DFT results

GeLaSi (#63) by DFT-PBE → total magnetic moment per atom 0.00 Bohr magnetons per atom
Ba4Mn3SiO12 (R-3m) by DFT-r2SCAN → total magnetic moment per atom 0.15 Bohr magnetons per atom
CaWO4 (P2/c) by r2SCAN+U → total magnetic moment per atom 0.00 Bohr magnetons per atom
KGdPd6 (P4/mmm) by DFT-r2SCAN → total magnetic moment per atom 0.00 Bohr magnetons per atom